Calculations on the Ag₂Al(001) surface (C2/c, no. 15) (film thickness 9.2 Å) with r2SCAN+SOC (remark: doubtful: it includes the strain energy of another functional's geometry) yield a surface energy of 0.89 J/m².

Calculations on the Cu₂HgSiSSe₃(010) surface (Cm, no. 8) (film thickness 4.0 Å) with r2SCAN+D3(BJ)+SOC (remark: doubtful: it includes the strain energy of another functional's geometry) yield a surface energy of 0.53 J/m².

Calculations on the NbW₂Mo₄(110) surface (I4mm, no. 107) (film thickness 11.1 Å) with r2SCAN meta-GGA yield a surface energy of 3.12 J/m².

With PET-OMat-S (machine-learned potential), we obtain for the Ca₆Zn₅Sn(100) surface (Immm, no. 71) (film thickness 7.7 Å) a surface energy of 0.56 J/m².

Calculations on the La₃Sb(111) surface (Pm3̄m, no. 221) (film thickness 8.5 Å) with r2SCAN+SOC (remark: doubtful: it includes the strain energy of another functional's geometry) yield a surface energy of 0.77 J/m².

Calculations on the Ti₂Ni₃Cu₃(101̄0) surface (R32, no. 155) (film thickness 7.8 Å) with DFT (PBEsol) yield a surface energy of 2.29 J/m².

With HSE06 hybrid DFT, we obtain for the BaRuZnP(100) surface (P4/nmm, no. 129) (film thickness 5.9 Å) (remark: doubtful: it includes the strain energy of another functional's geometry) a surface energy of 0.97 J/m².

With PET-OMat-S (machine-learned potential), we obtain for the ordered Cd₀.₈Hg₀.₂S₀.₆Te₀.₄(010) surface (Cm, no. 8) (film thickness 4.3 Å) a surface energy of 0.17 J/m².

With PBEsol+D3(BJ), we obtain for the TeSe(010) surface (P2₁2₁2₁, no. 19) (film thickness 13.1 Å) (remark: doubtful: it includes the strain energy of another functional's geometry) a surface energy of 0.57 J/m².

Calculations on the CaRh₂Al₂(100) surface (P4/nmm, no. 129) (film thickness 8.5 Å) with r2SCAN+rVV10 (remark: doubtful: it includes the strain energy of another functional's geometry) yield a surface energy of 1.69 J/m².

With MACE-MPA-0 (machine-learned potential), we obtain for the Ti₃CN₂(100) surface (P4/nmm, no. 129) (film thickness 6.0 Å) a surface energy of 2.89 J/m².

With HSE12s, we obtain for the (10-10) surface of Nb2IrCo3 (P63/mmc) (8.2 Å film) (remark: doubtful: it includes the strain energy of another functional's geometry) a surface energy of 2.70 J/m².

With r2SCAN meta-GGA, we obtain for the Ti₂CAs(112̄0) surface (R3̄m, no. 166) (film thickness 7.9 Å) a surface energy of 1.90 J/m².

With DFT-LDA, we obtain for the (11-20) surface of Hf2Ni3CuAl2 (P3m1) (8.2 Å film) (remark: doubtful: it includes the strain energy of another functional's geometry) a surface energy of 2.57 J/m².

Calculations on the ordered Cd₀.₂Zn₀.₈S₀.₄Se₀.₆(100) surface (Imm2, no. 44) (film thickness 5.9 Å) with HSE06 hybrid DFT yield a surface energy of 0.41 J/m².

With PET-OMAD-S (machine-learned potential), we obtain for the Ca₂Pd₆Ge₃(101̄0) surface (P6̄2m, no. 189) (film thickness 18.9 Å) a surface energy of 1.03 J/m².